Calculated properties

| crystal | symmetry | case | method | strain energy [meV per atom] | uniaxial stress (+ tensile, − compressive) [GPa] |
|---|---|---|---|---|---|
| BaSrCo4O8 | P-3 | -3% uniaxial strain along [0001] | MACE-MPA-0 (machine-learned potential) | 4.285 | -3.034 |